{"compound": "non-crystalline Ga-Zn oxide of metal composition Ga:Zn = 1:1", "system": "H atom (neighbours Ga at 1.66 Å (which has 3 O), Ga at 1.83 Å (3 O); nearest O at 2.61 and 2.65 Å) at an O vacancy holding one H (charge 0; as H on metal; the missing O was bonded to 3 Ga; nearest metals Ga at 1.6 Å, Ga at 2.0 Å, Ga at 2.1 Å, Zn at 3.2 Å and Zn at 3.3 Å)", "method": "r²SCAN", "remark": "not checked against measurements; a learned potential made the glass; it may ionize in a larger cell; this form is never the stable one in HSE06", "¹H isotropic hyperfine parameter a [MHz]": 121, "smallest-magnitude principal value of the ¹H hyperfine tensor [MHz]": 108, "principal value of A(¹H) with the second-largest magnitude [MHz]": 110, "largest-magnitude principal value of the ¹H hyperfine tensor [MHz]": 145}
{"compound": "lone Ag adatom on bare wurtzite ZnO(10-10)", "method": "transition-state theory on r²SCAN+rVV10", "remark": "this method missed its lab check on barriers", "surface-diffusion hop rate per path, second-lowest-barrier direction, 25 °C [s⁻¹]": 490000, "surface-diffusion hop rate per path, second-lowest-barrier direction, 100 °C [s⁻¹]": 9.8e+06, "surface-diffusion hop rate per path, second-lowest-barrier direction, 250 °C [s⁻¹]": 3e+08, "surface-diffusion hop rate per path, second-lowest-barrier direction, 400 °C [s⁻¹]": 2e+09}